Negative charge carriers (e⁻) in ScCuTe2 (C2/m) was studied in r²SCAN + spin-orbit coupling (remark: The undoped crystal's own electrons and holes change the coefficient by 10 μV/K or more up to 10¹⁹ per cm³ at 300 K, up to 10²⁰ at 600 K and up to 10²⁰ at 900 K, and the second set's often at heavier doping and lower temperature too. Those values, of which some even have their sign reversed, hang on the gap, and on giving electrons and holes the same relaxation time. r2SCAN usually makes a gap too narrow. HSE06 gives these bands a gap of 0.48 eV), where its thermopower S with 1e+18 carriers/cm³ at 300 K equals -32 μV/K, its thermopower S with 1e+19 carriers/cm³ at 300 K equals -305 μV/K, its thermopower S with 1e+20 carriers/cm³ at 300 K equals -170 μV/K and its thermopower S with 1e+21 carriers/cm³ at 300 K equals -71 μV/K.
Within r²SCAN+rVV10, Ba5P9 (Fdd2) is found to have a root-mean-square displacement of barium atoms along a at 298 K of 0.125 Å, an RMS atomic displacement (Ba, b axis, 298 K) of 0.116 Å, an rms displacement of Ba along c at 298 K of 0.118 Å, a root-mean-square displacement of phosphorus atoms along a at 298 K of 0.114 Å, an RMS atomic displacement (P, b axis, 298 K) of 0.127 Å and an rms displacement of P along c at 298 K of 0.142 Å.
Within r2SCAN, NdTm3S6 (P21/m) (at 600 K) is found to have a cutoff frequency for 50% of the phonon heat transport of 44 cm^-1 and a cutoff frequency for 90% of the phonon heat transport of 103 cm^-1.
Within r2SCAN, alpha-HoSF is found to have an average vibrational frequency of the holmium atoms of 119 cm^-1, an average vibrational frequency of the sulfur atoms of 266 cm^-1 and an average vibrational frequency of the fluorine atoms of 282 cm^-1.
PtNiO4 (Cmmm) was studied in r²SCAN+U, where its average second-order on-site IFC of Ni atoms equals 248 N/m, its average second-order on-site IFC of Pt atoms equals 723 N/m and its average second-order on-site IFC of O atoms equals 250 N/m.
NaBa3PaO6 (R-3c) was studied in r2SCAN, where its phonon cutoff frequency equals 661 cm^-1, its phonon band centre equals 223 cm^-1, its Debye temperature from the mean phonon frequency equals 428 K, its largest phonon band gap equals 66 cm^-1, its energy of zero-point lattice vibrations equals 41.5 meV/atom and its gravimetric heat capacity at constant volume (298 K) equals 0.319 kJ/(kg K).
P-type conduction in ordered Cd0.5Zn0.5Te (P-4m2) was studied in r²SCAN + spin-orbit coupling, where its thermopower S with 1e+18 carriers/cm³ at 600 K equals 550 μV/K, its thermopower S with 1e+19 carriers/cm³ at 600 K equals 356 μV/K, its thermopower S with 1e+20 carriers/cm³ at 600 K equals 181 μV/K and its thermopower S with 1e+21 carriers/cm³ at 600 K equals 61 μV/K.
Within r²SCAN + spin-orbit coupling, negative charge carriers (e⁻) in GaAs (gallium(III) arsenide) (P4_2/mnm) (remark: The undoped crystal's own electrons and holes change the coefficient by 10 μV/K or more up to 10¹⁸ per cm³ at 900 K, and the second set's often at heavier doping and lower temperature too. Those values hang on the gap, and on giving electrons and holes the same relaxation time. r2SCAN usually makes a gap too narrow. HSE06 gives these bands a gap of 1.24 eV) is found to have a thermopower S with 1e+18 carriers/cm³ at 900 K of -528 μV/K, a thermopower S with 1e+19 carriers/cm³ at 900 K of -346 μV/K, a thermopower S with 1e+20 carriers/cm³ at 900 K of -179 μV/K and a thermopower S with 1e+21 carriers/cm³ at 900 K of -100 μV/K.
SmRhSn (P-62m) was studied in r2SCAN, where its resistivity temperature coefficient α at 300 K equals 0.35 % per K, its ρ(77 K) equals 15 μΩ-cm, its ρ_wire (8 nm, 300 K, best of three axes) equals 61 μΩ-cm, its electronic mean free path λ at T = 300 K weighted by contribution to the current equals 3.4 nm, its Drude momentum relaxation time at 300 K equals 6.1 fs and its Wiedemann–Franz estimate of κe at T = 300 K equals 9.8 W/(m·K).
MoCr2Ba3O9 (P6_3/mmc) was studied in r²SCAN+U and HSE06, where its position of the strongest infrared absorption band equals 369 cm^-1, its integrated intensity of the strongest infrared absorption band equals 4839 km/mol, its infrared intensity sum equals 17696 km/mol and its max. polar LO freq. equals 724 cm^-1.
P-type conduction in Ga2Te5 (digallium pentatelluride) (Cmc2_1) was studied in r²SCAN + spin-orbit coupling (remark: The undoped crystal's own electrons and holes change the coefficient by 10 μV/K or more up to 10¹⁹ per cm³ at 900 K, and the second set's often at heavier doping and lower temperature too. Those values hang on the gap, and on giving electrons and holes the same relaxation time. r2SCAN usually makes a gap too narrow. HSE06 gives these bands a gap of 1.12 eV), where its thermopower S with 1e+18 carriers/cm³ at 600 K equals 675 μV/K, its thermopower S with 1e+19 carriers/cm³ at 600 K equals 480 μV/K, its thermopower S with 1e+20 carriers/cm³ at 600 K equals 286 μV/K and its thermopower S with 1e+21 carriers/cm³ at 600 K equals 100 μV/K.
Within r²SCAN+U, FeIn2PuO8 (Cmmm) is found to have a phonon cutoff frequency of 729 cm^-1, a phonon band centre of 326 cm^-1, a Debye temperature from the mean phonon frequency of 626 K, a largest phonon band gap of 0 cm^-1, an energy of zero-point lattice vibrations of 60.7 meV/atom and a gravimetric heat capacity at constant volume (298 K) of 0.361 kJ/(kg K).
GaBaTeO6 (P-31c) was studied in r2SCAN, where its computed band-gap energy equals 0.00 eV.
SnAuY (P6_3mc) was studied in PBEsol + spin-orbit coupling, where its a-axis plasma energy equals 1.9 eV and its plasma energy along the c axis equals 1.2 eV.
ordered In0.125Ga0.875Sb (F-43m) was studied in r²SCAN+rVV10 (remark: may be too low, without LO-TO splitting), where its phonon cutoff frequency equals 225 cm^-1.
Within r²SCAN+rVV10, Eu4As2O (I4/mmm) is found to have a one-dimensional rms displacement of Eu atoms at 0 K of 0.041 Å, a one-dimensional rms displacement of As atoms at 0 K of 0.045 Å and a one-dimensional rms displacement of O atoms at 0 K of 0.071 Å.